- AgV₂O₆ (P1̄): r2SCAN, with HSE06's ε∞ highest optical phonon frequency for q → 0 including the nonanalytic term 932 cm⁻¹, refractive index for light polarised along the slowest principal axis 2.94
- MnInAlS₄ (I4̄): r2SCAN, with HSE06's ε∞ highest optical phonon frequency for q → 0 including the nonanalytic term 464 cm⁻¹, refractive index for light polarised along the slowest principal axis 2.22
- AgZn(SeO₄)₂ (C2/m): r2SCAN, with HSE06's ε∞ highest optical phonon frequency for q → 0 including the nonanalytic term 949 cm⁻¹, birefringence in the static limit 1.04
- NaO₃ (Imm2): r2SCAN, with HSE06's ε∞ highest optical phonon frequency for q → 0 including the nonanalytic term 1101 cm⁻¹